a-InGaZnO$_4$ cooled at a rate of 3 × 10¹² K/s, In atom (bonded to 5 O at 2.07 to 2.21 Å), quenched sample no. 5, free of defects / DFT-r2SCAN (remark: such values missed their lab check, which had only other elements; a learned potential made the glass) / quadrupole coupling C_Q of ¹¹⁵In 276 MHz / field-gradient asymmetry η 0.73
vapor-phase elimination of atomic Cl from Mo(O)HCl to give Mo(O)H / ωB97M-V//ωB97X-D3(BJ) (remark: not checked against measurements) / bond dissociation energy at 0 K 4.68 eV
Ir(CH$_2$CHCH)(CO)$_3$ adsorbate on the Al/Ir-terminated IrAl(110) facet / RPBE//rev-vdW-DF2 (remark: the same calculation in rev-vdW-DF2 missed its lab check) / formation energy (against Ir(s), CH4(g), H2O(g) and H2(g)) 8.85 eV
hydrogen adatom on free-standing single-layer phosphorene / r2SCAN+rVV10 / most stable charge with Fermi level in mid gap 0.00 e